First-principles data

According to B3LYP-D4/C-PCM with no outer waters, aqueous [NbO(C2H4NO2)(C2H5NO2)(OH)2] (distorted octahedral, singlet, ligand bound by 1 amine N and 2 carboxyl O, protonated at amine N; ligand, in any protonation state: glycinate) has a shortest bond length from Nb to the ligand's carboxyl O of 2.098 Å, a longest bond length from Nb to the ligand's carboxyl O of 2.276 Å, a bond length from Nb to the ligand's amine N of 2.317 Å, a bond length from Nb to oxo of 1.736 Å, a shortest bond length from Nb to hydroxide of 1.944 Å and a longest bond length from Nb to hydroxide of 1.979 Å.